Crystal  Symmetry  Case  Method  Remark  Result
clean Rh(111)  -  S atom (in F3S; bonded to 3 F, and to Rh of the surface) of reacted SF6 (split into F3S (on Rh) and 3 × F (on Rh)), adsorption density 1.01 nm⁻²  r2SCAN on r2SCAN+rVV10 geometries  other products may be lower  net Bader charge of the sulfur atom in the ground state 2.47 e; Bader atomic charge q(S) in the core-hole final state, hole charge counted 1.84 e; increase in the adsorbate's Bader electron population with the core hole (an overestimate of the charge transfer) 0.91
amorphous Al2O3 with 7.2 OH per nm²  -  S atom (in a molecule with no bond to the surface; bonded to 3 F) of intact adsorbed SF4, coverage 0.90 per nm²  r2SCAN on r2SCAN+rVV10 geometries  one small patch, and a learned potential made the glass; the surface is metastable, as it has a lower form; partly dissociated, with a bond stretched by over 18%; at best metastable, as a reacted form is lower; less sure, as electrons probably drifted into a level that the hole pulls down; a charge-transfer final state, so the main line may lie higher  Bader atomic charge q(S) in the core-hole final state, hole charge counted 2.19 e; increase in the adsorbate's Bader electron population with the core hole (an overestimate of the charge transfer) 0.55
clean Ir(111)  -  S atom (bonded to 3 Ir of the surface) of reacted H2S (split into S (on Ir) and 2 × H (on Ir)), adsorption density 0.98 nm⁻²  r2SCAN on r2SCAN+rVV10 geometries  other products may be lower  net Bader charge of the sulfur atom in the ground state -0.19 e; Bader atomic charge q(S) in the core-hole final state, hole charge counted -0.29 e; increase in the adsorbate's Bader electron population with the core hole (an overestimate of the charge transfer) 1.09
pristine surface of amorphous InGaZnO₄  -  S atom (bonded to H and C, and to Ga of the surface) of intact adsorbed EtSH, adsorption density 0.86 nm⁻²  r2SCAN on r2SCAN+rVV10 geometries  one small patch, and a learned potential made the glass; at best metastable, as a reacted form is lower  net Bader charge of the sulfur atom in the ground state 0.00 e; Bader atomic charge q(S) in the core-hole final state, hole charge counted -0.08 e; increase in the adsorbate's Bader electron population with the core hole (an overestimate of the charge transfer) 0.23
Cu  Fm-3m, No. 225  interstitial sulfur diffusion, highest saddle point for 3D diffusion, S coordinated by 6 Cu, host Cu displaced from lattice sites  r²SCAN  -  Bader charge on S -0.69 e; S Bader volume 13.7 Å^3
hydroxylated α-cristobalite SiO₂(101) (single silanols, 4.9 OH/nm²)  -  S atom (in a molecule with no bond to the surface; bonded to 3 O and C) of intact adsorbed MeSO3H, adsorption density 0.61 nm⁻²  r2SCAN on r2SCAN+rVV10 geometries  -  net Bader charge of the sulfur atom in the ground state 3.19 e; Bader atomic charge q(S) in the core-hole final state, hole charge counted 2.36 e; increase in the adsorbate's Bader electron population with the core hole (an overestimate of the charge transfer) 0.08
W  Im-3m, No. 229  S trapped at a vacancy, sulfur with 9 W in its first coordination shell  r²SCAN  -  Bader charge on S -0.96 e; S Bader volume 15.5 Å^3
Si  Fd-3m, No. 227  S on Si's site at the extrinsic stacking fault on (111), q = 0  r2SCAN (VASP)  -  net atomic charge of S from Bader analysis, site nearest the fault plane -1.0 e; minimum S–Si separation for the site nearest the fault plane 2.387 Å; distance of the S atom from its nominal position when occupying the site nearest the fault plane 0.02 Å; Bader charge on S in the bulk-like region far from the fault -1.1 e; minimum S–Si distance far from the fault plane 2.447 Å; S off-site displacement (far from the fault plane) 0.01 Å
2H-WS₂  P6₃/mmc, No. 194  N_S-V_S associate, 2H polytype, at the measured lattice, charge +1, atom: S with 3 W at 2.37 to 2.42 Å, 3.3 Å from the defect  r²SCAN  -  net Bader charge on S in the ground state -0.66 e; S Bader charge variation ΔQ with respect to the perfect lattice 0.03 e
gaseous ethanethiol (EtSH)  -  S atom (bonded to H and C), isolated molecule  r2SCAN on r2SCAN+rVV10 geometries  -  net Bader charge of the sulfur atom in the ground state 0.00 e; Bader atomic charge q(S) in the core-hole final state, hole charge counted 0.03 e
2H-MoS₂  P6₃/mmc, No. 194  V_Mo-V_S associate, 2H polytype, at the measured lattice, charge 0, atom: S with 2 Mo at 2.28 Å, part of the defect  r²SCAN  -  net Bader charge on S in the ground state -0.58 e; S Bader charge variation ΔQ with respect to the perfect lattice 0.04 e
wurtzite ZnO  P63mc  S on O's site next to a vacancy of Zn, charge -2, atom: S with 3 Zn at 2.24 to 2.25 Å, part of the defect  r²SCAN  -  net Bader charge on S in the ground state -0.90 e
Ru(0001), with a quarter layer of O in hcp hollows (2×2)  -  S atom (bonded to 2 H, and to Ru of the surface) of intact adsorbed H2S, coverage 0.99 per nm²  r2SCAN on r2SCAN+rVV10 geometries  -  net Bader charge of the sulfur atom in the ground state 0.06 e; Bader atomic charge q(S) in the core-hole final state, hole charge counted -0.14 e; increase in the adsorbate's Bader electron population with the core hole (an overestimate of the charge transfer) 0.63
pristine AlN(10-10)  -  S atom (in SH; bonded to H, and to Al of the surface) of reacted H2S (split into SH (on Al) and H (on N)), adsorption density 1.08 nm⁻²  r2SCAN on r2SCAN+rVV10 geometries  other products may be lower  net Bader charge of the sulfur atom in the ground state -0.71 e; Bader atomic charge q(S) in the core-hole final state, hole charge counted -0.36 e; increase in the adsorbate's Bader electron population with the core hole (an overestimate of the charge transfer) 0.20
bare RuAl(110)  -  S atom (in OS; bonded to O, and to 2 Ru of the surface) of reacted SOCl2 (split into OS (on Al and Ru) and 2 × Cl (on Al and Ru)), coverage 1.00 per nm²  r2SCAN on r2SCAN+rVV10 geometries  other products may be lower  net Bader charge of the sulfur atom in the ground state 0.18 e; Bader atomic charge q(S) in the core-hole final state, hole charge counted -0.01 e; increase in the adsorbate's Bader electron population with the core hole (an overestimate of the charge transfer) 1.03
diamond-cubic Ge  -  S_Ge-Oᵢ associate, at the measured lattice, charge 0, atom: S with 3 Ge at 2.32 to 2.41 Å and 1 O at 2.91 Å, part of the defect  r²SCAN  -  net Bader charge on S in the ground state -0.81 e
pristine NiAl(110)  -  S atom (bonded to 2 Ni and 2 Al of the surface) of reacted COS (split into CO (on Ni) and S (on Al and Ni)), adsorption density 1.08 nm⁻²  r2SCAN on r2SCAN+rVV10 geometries  other products may be lower  net Bader charge of the sulfur atom in the ground state -1.10 e; Bader atomic charge q(S) in the core-hole final state, hole charge counted -0.81 e; increase in the adsorbate's Bader electron population with the core hole (an overestimate of the charge transfer) 0.72
ZnSe  F-43m, No. 216  S on Se's site at the intrinsic stacking fault on (111), q = 0  r²SCAN  -  net atomic charge of S from Bader analysis, site nearest the fault plane -0.97 e; shortest interatomic distance from S at the site adjacent to the fault plane (closest site) 2.365 Å; Bader charge on S in the bulk-like region far from the fault -0.96 e; S nearest-neighbour distance far from the fault plane 2.362 Å; relaxation volume at a bulk-like site far from the fault plane -6.8 Å^3
a-HfO₂ (6.7 OH/nm²)  -  S atom (in CH3O3S; bonded to 3 O and C) of reacted MeSO3H (split into CH3O3S (on Hf) and H (on O)), adsorption density 0.84 nm⁻²  r2SCAN on r2SCAN+rVV10 geometries  one small patch, and a learned potential made the glass; other products may be lower  net Bader charge of the sulfur atom in the ground state 3.25 e; Bader atomic charge q(S) in the core-hole final state, hole charge counted 2.41 e; increase in the adsorbate's Bader electron population with the core hole (an overestimate of the charge transfer) 0.14
SiC  F-43m, No. 216  S on C's site at the intrinsic stacking fault on (111), q = 0  r2SCAN (VASP)  the charge may not stay on the guest  net atomic charge of S from Bader analysis, site nearest the fault plane -1.6 e; minimum S–Si separation for the site nearest the fault plane 2.180 Å; distance of the S atom from its nominal position when occupying the site nearest the fault plane 0.03 Å; Bader charge on S in the bulk-like region far from the fault -1.6 e; minimum S–Si distance far from the fault plane 2.188 Å; S off-site displacement (far from the fault plane) 0.00 Å
hydroxylated (001) surface of anatase TiO₂ with 4.7 terminal OH groups per nm²  -  S atom (in C2H5S; bonded to C, and to Ti of the surface; accepting an H bond from O) of the adsorbed product of the step OH* + EtSH → SEt* + H2O, adsorption density 0.78 nm⁻²  r2SCAN on r2SCAN+rVV10 geometries  the real surface's full reconstruction is left out; the product may have lower forms  net Bader charge of the sulfur atom in the ground state -0.49 e; Bader atomic charge q(S) in the core-hole final state, hole charge counted -0.30 e; increase in the adsorbate's Bader electron population with the core hole (an overestimate of the charge transfer) 0.42
bixbyite (Ia-3) In₂O₃ with a hydroxylated (111) face carrying bridging OH at an areal density of 3.4 nm⁻²  -  S atom (in CH3O3S; bonded to 3 O and C) of the adsorbed product of the step OH* + MeSO3H → O3SMe* + H2O, adsorption density 0.56 nm⁻²  r2SCAN on r2SCAN+rVV10 geometries  the product may have lower forms  net Bader charge of the sulfur atom in the ground state 3.24 e; Bader atomic charge q(S) in the core-hole final state, hole charge counted 2.41 e; increase in the adsorbate's Bader electron population with the core hole (an overestimate of the charge transfer) 0.18
bare TiN(100)  -  S atom (in CH3O2S; bonded to 2 O and C) of reacted MeSO3H (split into CH3O2S (on Ti) and OH (on Ti)), coverage 0.86 per nm²  r2SCAN on r2SCAN+rVV10 geometries  other products may be lower  net Bader charge of the sulfur atom in the ground state 1.95 e; Bader atomic charge q(S) in the core-hole final state, hole charge counted 1.32 e; increase in the adsorbate's Bader electron population with the core hole (an overestimate of the charge transfer) 0.65
CoAl  Pm-3m  S migration by the interstitial mechanism, at the highest saddle for diffusion in three dimensions, S next to 2 Co and 3 Al  r²SCAN  run without spin, though r2SCAN would give the crystal moments  Bader charge on S -1.62 e; S Bader volume 15.5 Å^3
zinc-blende ZnS(110), with one H2S for each top Zn, a third of them split into SH and H  -  surface S atom (bonded to H and Zn, and to Si of the adsorbate; 0.1 Å below the adsorbate-free surface's top heavy atom) beside the adsorbed product of the step S-H* + SiMe3(NMe2) → S-SiMe3* + HNMe2, coverage 0.82 per nm²  r2SCAN on r2SCAN+rVV10 geometries  the surface is metastable, as it has a lower form; the product may have lower forms  net Bader charge of the sulfur atom in the ground state -0.65 e; Bader atomic charge q(S) in the core-hole final state, hole charge counted -0.45 e
Al  Fm-3m, No. 225  cleavage through a sheet of S on Al sites in the (111) plane, S coverage 3.63 atoms nm⁻² or 1 per 4 primitive 1×1 cells, no net cell charge, cleavage through a 2.30 Å interlayer gap, S on the relaxed free surface after separation  r²SCAN  -  Bader charge on S -1.59 e; closest S-Al contact 2.297 Å; vertical position of S with respect to the outermost host atom (positive outward) 0.87 Å
Co  P6₃/mmc, No. 194  cleavage through a sheet of S on Co sites in the (0001) plane, S coverage 4.78 atoms nm⁻² or 1 per 4 primitive 1×1 cells, no net cell charge, cleavage through a 1.98 Å interlayer gap, S on the relaxed free surface after separation  GGA-PBEsol  -  Bader charge on S -0.58 e; closest S-Co contact 2.175 Å; vertical position of S with respect to the outermost host atom (positive outward) 1.26 Å; S magnetic moment 0.02 μB
AlSb  F-43m, No. 216  S on Sb's site at the intrinsic stacking fault on (111), q = +1  r2SCAN (VASP)  -  net atomic charge of S from Bader analysis, site nearest the fault plane -1.6 e; minimum S–Al separation for the site nearest the fault plane 2.535 Å; distance of the S atom from its nominal position when occupying the site nearest the fault plane 0.01 Å; Bader charge on S in the bulk-like region far from the fault -1.6 e; minimum S–Al distance far from the fault plane 2.536 Å; S off-site displacement (far from the fault plane) 0.00 Å